DFT results

We ran Boltzmann equation in the hybrid HSE06 on Cr2MgO4 [Fd-3m] (temperature: 600) and found that its average fractional linewidth Γ/ω at T = 600 K from the HSE06 phonon BTE is 1.07 % and its relative coherence contribution to the lattice thermal conductivity at 600 K (BTE, HSE06) is 3.07 %.